amorphous In-Ga-Zn oxide (In:Ga:Zn = 4:2:3), In atom (bonded to 4 O; 2.86 Å from the defect) at an O vacancy with one H 2.7 Å away (charge -1; as H on metal; the missing O was bonded to 1 In, 1 Ga and 1 Zn; the metals nearest to the vacant site are Zn at 1.8 Å, In at 1.8 Å, In at 2.8 Å, In at 2.9 Å and Ga at 3.1 Å)
functional: LAK on r2SCAN geometries
remark: such values missed their lab check, which had only other elements; a learned potential made the glass; metals trap two of the electrons, and in HSE06 such forms are almost never as stable as charge +1
quadrupole coupling C_Q of ¹¹⁵In: 300 MHz

ZnInGaO4 in R3m, Pt on Ga's site, ordered model, neutral, 1 unpaired electron, 1e20 defects/cm³, averaged over directions
functional: r2SCAN + T-matrix and Boltzmann transport
remark: this method missed its lab check; leaves out scattering by the defect's spin or reorientation; the real, disordered material conducts heat much less well; probably a little high, from the phonon mesh
reduction of the lattice thermal conductivity at 300 K: 35 %
added thermal resistivity at 300 K: 22 m K/kW

the transition state of the gas-phase ligand exchange Ru(EtCp)(dmpd) + AlCl3 → Ru(EtCp)Cl + Al(dmpd)Cl2, singlet path, step 1 of 2; dmpd: 2,4-dimethylpentadienyl
functional: ωB97X-D3(BJ)
Al-C distance (bond that the reaction forms): 2.00 Å
Al-C Mayer bond order (bond that the reaction forms): 0.85

Ge4Se3S in P-1, Ga on Ge's site, an ordered alloy, on the 2i site with 1 S + 2 Se neighbours at a mean 2.53 Å
functional: r2SCAN+rVV10
unpaired electrons (charge +1): 0.0
unpaired electrons (charge 0): 1
unpaired electrons (charge -1): 0.0
local moment on the Ga atom (charge 0, in its PAW sphere): 0.21 μB

aluminium nitride, interstitial Co atom, charge -1, no free-carrier scattering, 1e20 defects/cm³, 300 K, relaxation-time approximation
functional: r2SCAN + T-matrix and Boltzmann transport
remark: this method missed its lab check on dopants that give free carriers; the defect's scattering is probably a little low
phonon frequency (below which 50% of the heat is carried): 2.9 THz
phonon mean free path (below which 50% of the heat is carried): 500 nm

hydroxylated monoclinic HfO₂(-111) with 2.3 terminal and 2.3 bridging OH/nm², reaction O-Zr(NMe2)3* + H2O → O-Zr(NMe2)2(OH)* + HNMe2 (co-reactant's ligand exchange; following O-H* + Zr(NMe2)4 → O-Zr(NMe2)3* + HNMe2; the grafted Zr is bonded to two O of the surface), 1.31 nm² cell
functional: RPBE//r2SCAN+rVV10
remark: r2SCAN+rVV10 missed its lab check on barriers; the barrier may be largely the molecule's release from another site
activation barrier (from the adsorbed state): 1.20 eV
transition-state energy (relative to the separated reactants): 0.59 eV
reverse barrier (from the adsorbed products): 1.11 eV

reaction H₂O₂ + GeF(OH)(SiH₃)₂ → H₂O + GeF(OH)(SiH₃)(OSiH₃) in aqueous solution, undissociated molecules at 1 mol/L in pure water, no explicit solvent
functional: ωB97M-V/C-PCM//B3LYP-D4
remark: checked against only a few measurements
Gibbs energy of reaction at 25 °C: -456.1 kJ/mol

silicon (amorphous, hydrogenated, 10 at.% H, cell formula H₁₂Si₁₀₈), reaction Si-H + HBr → Si-Br + H2 of one molecule with one Si-H bond, at one 1.5 Å bond picked as typical, with the attacked Si bonded to H at 1.50, Si at 2.38, Si at 2.39 and Si at 2.41 Å, and the leaving H to 1 Si, in the product
functional: r2SCAN+rVV10
remark: a learned potential made the glass
distance from the attacked Si to the molecule's Br: 2.33 Å

hafnium zirconate in Pc, no. 7, N–Y defect pair (N_O–Y_Zr), polar orthorhombic phase, Hf and Zr in alternate (001) planes, charge +3, spin 1/2, on the O site with 1 Hf and 2 Zr at a mean 2.11 Å, about C1 symmetry, nucleus: O with 2 Hf at 2.13 to 2.23 Å and 2 Zr at 2.15 to 2.36 Å, 2.54 Å from the atom with the most spin
functional: hybrid DFT (HSE06)
isotropic ¹⁷O hyperfine coupling a: -5.27 MHz
axial ¹⁷O hyperfine coupling b (A∥ = a + 2b): -3.15 MHz
quadrupole coupling eQVzz/h of ¹⁷O: -1.22 MHz
field-gradient asymmetry η: 0.19
net spin on the atom (in its Voronoi cell): 0.017 electrons
net s spin on the atom (in its PAW sphere): 0.001 electrons

clean Mo(110), band of the C-C stretch of CH bonded to two C and Mo (mixed with the bend of CH bonded to two C and two Mo; the 3rd highest in wavenumber of 3 such; one mode per cell) at the reacting site after the step C5H5* → C5H4* + H* (earlier: Cp is adsorbed alone), 1.1 nm² cell
functional: DFT (PBEsol)
remark: such values missed their lab check in r2SCAN+rVV10; the product may have lower forms
harmonic wavenumber: 1072 cm-1

the aqueous equilibrium [TeO(C6H4O2)(OH)3]⁻ ⇌ [TeO2(C6H4O2)(OH)2]²⁻ + H⁺, ligand, in any protonation state: catecholate
functional: r2SCAN-D4/SMD//B3LYP-D4 with 12 explicit outer waters
remark: the same calculation in ωB97M-V/SMD missed its lab check; the method's mean absolute error on like measurements is 2.6 log units
pKa at 25 °C: 7.4

reactant complex (RC) of the protolysis Al(C₂H₅)₃(g) + CH₃SH(g) → Al(C₂H₅)₂(CH₃S)(g) + C₂H₆(g), singlet
functional: ωB97X-D3(BJ)
entropy at 298 K and 1 bar relative to the separated reactants: -165.9 J/(mol K)
total Hirshfeld charge on the first reactant's atoms: -0.29 e

the aqueous cleavage of the Si-O bond of SiF3-OGa(OH)2(H2O) (a cluster model of a silicate of Ga) by H3PO4, 3 further explicit waters, etchant at 1 mol/L, associative path
functional: PBE0-D3(BJ)/SMD//B3LYP-D4
remark: this method missed its lab check; includes the metal's uptake of water; the metal may hold too few waters; forms with a further bridge, which can be much lower, were left out
Gibbs energy of the reactant complex relative to the separated reactants (25 °C): -19.3 kJ/mol
Gibbs energy of the first transition state relative to the separated reactants (Si-O forms, 25 °C): 2.2 kJ/mol
Gibbs energy of the first intermediate relative to the separated reactants (adduct, 25 °C): -9.8 kJ/mol
Gibbs energy of the second transition state relative to the separated reactants (2 H transfers, 25 °C): 8.2 kJ/mol
Gibbs energy of the second intermediate relative to the separated reactants (adduct, 25 °C): -3.9 kJ/mol
Gibbs energy of the third transition state relative to the separated reactants (Si-O forms, 25 °C): 9.5 kJ/mol

rutile magnesium difluoride in P4₂/mnm, no. 136, interstitial Ru atom
functional: hybrid DFT (HSE06)
distance from the Ru atom to its nearest neighbour, F (charge +4): 1.88 Å
distance from the Ru atom to its nearest neighbour, F (charge +3): 1.97 Å
distance from the Ru atom to its nearest neighbour, F (charge +2): 2.01 Å
distance from the Ru atom to its nearest neighbour, F (charge +1): 2.06 Å
distance from the Ru atom to its nearest neighbour, F (charge 0): 2.12 Å
distance from the Ru atom to its nearest neighbour, F (charge -1): 2.08 Å

amorphous Ga-Zn oxide (Ga:Zn = 1:2), Ga atom (neighbours O at 1.85, 1.92, 1.94, 2.05 and 2.08 Å; nearest metal Ga at 2.79 Å; 5.01 Å from the defect) at an O vacancy holding one H (charge 0; as H on metal; the missing O was bonded to 4 Zn; nearest metals Zn at 1.5 Å, Zn at 1.6 Å, Zn at 1.8 Å, Zn at 2.4 Å and Zn at 3.5 Å)
functional: HSE06 on r2SCAN geometries
remark: a learned potential made the glass; this form is never the stable one in HSE06
net s spin on the atom (in its PAW sphere): 0.002 electrons
net p spin on the atom (in its PAW sphere): 0.002 electrons
net d spin on the atom (in its PAW sphere): 0.001 electrons

dissociation of adsorbed CH₂CN into adsorbed CHCN and H on the Hf/N-terminated HfN(100) surface
functional: optB88-vdW//rev-vdW-DF2
remark: the same calculation in rev-vdW-DF2 missed its lab check
activation barrier from the adsorbed reactant: 1.21 eV

pristine GaAs(110), etch step COF2(g) → COF (on 1 As) + F (on 1 Ga) (COF2 breaking its C-F bond), 1.35 nm² cell
functional: r2SCAN+rVV10
remark: the saddle covers only a later part of the step; charges from the smooth valence density
total Bader charge of the atoms that came from the gas (at the transition state): -0.93 e

initially bare cubic TaN(100), then modified (added Cl: 7.8 per nm²), recoil ejection of Cl from the surface, kick along the outward normal to the Cl atom, which has 1 Cl-Ta bond to the surface and is outermost, 0.77 nm² cell at 0 K
functional: r2SCAN molecular dynamics
remark: not checked against measurements; may be off, as the trajectory didn't conserve energy well; the fragment may still share charge with the slab where its flight was stopped; r2SCAN probably overstates the slab's magnetism
threshold recoil energy: 4.08 eV

4H-carborundum in P6₃mc, no. 186, P–C defect pair (P_C–Cᵢ), on the quasi-cubic site of C, net spin 1 μB at charge +2 and 0 μB at charge +1, in a metastable form at charge +1
functional: HISS
remark: the pair isn't bound at some charges; such values missed their lab check
relaxation energy (charge +2, from the geometry of charge +1): 0.59 eV
Huang Rhys factor (charge +2, from the geometry of charge +1): 12
effective phonon energy (charge +2, along the +2/+1 configuration coordinate): 46 meV
relaxation energy (charge +1, from the geometry of charge +2): 0.49 eV
Huang Rhys factor (charge +1, from the geometry of charge +2): 9.2
effective phonon energy (charge +1, along the +2/+1 configuration coordinate): 47 meV

the reaction Rh(cod)(Cp)* → Rh(cyclo[CH2CH2CHCHCH2CHCHCH])(Cp)* + H* on Rh(211) precovered with 7.9 NH per nm², 1.78 nm² cell, cod: 1,5-cyclooctadiene
functional: RPBE//rev-vdW-DF2
remark: it binds differently on the clean surface
energy of the transition state less that on the clean surface, both relative to the gas: 1.37 eV

O vacancy in the vicinity of the a-SiO₂/a-La₂O₃ interface, 6.1 Å into the amorphous La2O3 from interface 1, at a site bonded to 4 La, Fermi level at the VBM of amorphous La2O3, against O2 molecules
functional: HISS
remark: one site in one model; includes a wider rearrangement of the stack; not converged with the cell's size; not checked against measurements
formation energy (charge +1): 1.84 eV

adsorption system SiHOC(CF₃)(CHC(CF₃)(O)) on iridium (100)
functional: rev-vdW-DF2
Si-H bond length within the adsorbate: 1.49 Å
longest C-F bond length within the adsorbate: 1.36 Å

non-crystalline In-Zn oxide of metal composition In:Zn = 1:2, In atom (with a share of the trapped electrons; neighbours O at 2.17, 2.20, 2.26 and 2.29 Å; nearest metal Zn at 2.76 Å; 2.33 Å from the defect) at an O vacancy holding one H (charge -1; as H on metal; the missing O was bonded to 2 In and 2 Zn; nearest metals Zn at 1.9 Å, In at 2.1 Å, In at 2.3 Å, Zn at 2.7 Å and Zn at 3.2 Å)
functional: DFT (r2SCAN)
remark: a learned potential made the glass; it may ionize in a larger cell; metals trap two of the electrons, and in HSE06 such forms are almost never as stable as charge +1
gain of s electrons in the atom's sphere (relative to the same atom without the defect): 0.14

gaseous TeMe(NHtBu), name: (tert-butylamido)(methyl)tellurium
functional: G0W0@ωB97X-D3(BJ)//ωB97X-D3(BJ)
remark: not checked against measurements
binding energy of occupied level 2 (counted from the highest, with levels of like energy grouped): 8.7 eV
binding energy of occupied level 3 (counted from the highest, with levels of like energy grouped): 11.1 eV
binding energy of occupied level 4 (counted from the highest, with levels of like energy grouped): 11.3 eV
binding energy of occupied level 5 (counted from the highest, with levels of like energy grouped): 12.1 eV
binding energy of occupied level 6 (counted from the highest, with levels of like energy grouped): 12.4 eV
binding energy of occupied level 7 (counted from the highest, with levels of like energy grouped): 13.1 eV

N_O substitutional defect near the SiO₂/GaN interface, polar-face model, 1.3 Å into the amorphous SiO2 from interface 1, the Ga face, (0001), of GaN against SiO2, at a site bonded to 1 Ga + 1 Si, Fermi level at the VBM of GaN, against N2 molecules and O2 molecules
functional: hybrid DFT (HSE06)
remark: one site in one model; not checked against measurements
formation energy (charge +1): 4.08 eV
formation energy (charge 0): 5.06 eV
formation energy (charge -1): 7.11 eV

oxidative addition reaction NiCl₂ + HBr → NiHBrCl₂ in the gas phase
functional: ωB97X-D3(BJ)
remark: spin-contaminated; a species has a lower, rearranged form
Hirshfeld charge on the Ni in the product: 0.21 e

P21/c HfO₂ co-doped with 6.25% Y and 3.12% Ce on the cation sublattice, charge-compensated by vacancies on 1.56% of O sites, stress-free, one quasi-random Hf29Y2CeO63 cell
functional: hybrid DFT (HSE06)
remark: not checked against measurements
mean optical permittivity: 4.25

single Zn atom adsorbed on Os(0001)
functional: DFT (PBEsol)
remark: the same calculation in r2SCAN+rVV10 missed its lab check on metal adatoms
adsorption energy from the free atom (negative if bound): -2.001 eV

amorphous In-Ga-Zn oxide (In:Ga:Zn = 10:1:1), metal atom (of those within 4 Å) whose 1s level changes most at an O vacancy (charge +2)
functional: HSE06 ΔSCF on r2SCAN geometries
remark: not checked against measurements; a learned potential made the glass; without the cell's charged background, about 0.2 eV higher per unit of positive charge; some sites aren't minima in HSE06; some sites include a lasting rearrangement of the glass
core-level Zn 2p binding-energy shift (relative to its element's mean in the defect-free film, lowest of 5 sites where that is Zn): 0.03 eV
core-level Zn 2p binding-energy shift (relative to its element's mean in the defect-free film, highest of 5 sites where that is Zn): 0.69 eV

α-cristobalite SiO₂(101) surface with 4.9 single silanol groups per nm², band of the bend of OH bonded to Zn (one mode per cell) at the reacting site before the step Zn-O-H* + HfCl4 → Zn-O-HfCl3* + HCl (earlier: ZnMe2 binds at O-H and loses Me as CH4, then H2O replaces the grafted group's Me with OH, releasing CH4), 1.6 nm² cell
functional: rev-vdW-DF2
remark: such values missed their lab check in r2SCAN+rVV10
harmonic wavenumber: 790 cm-1

gas-phase ion-pair formation e⁻ + MoCl(NMe2) → MoCl⁻ + NMe2⁺ (rearranged) + e⁻
functional: r2SCAN-D4//ωB97X-D3(BJ)
remark: not checked against measurements; a ground state's spin is unsure
thermochemical threshold energy at 0 K: 7.72 eV

post-reactive complex for AlH₂F + SiH₄ → AlH₃ + SiH₃F (ligand exchange, gas phase), singlet
functional: PBE0-D3(BJ)//ωB97X-D3(BJ)
remark: not checked against measurements
enthalpy at 298 K relative to the separated reactants: 24.7 kJ/mol